DFT results

YAu2Zn4 [No. 65] by r2SCAN → N(E_F) with SOC 0.36 per eV per atom
Ba2AuO2Br [No. 166] by r2SCAN+rVV10 → ΔH_f -2.21 eV per atom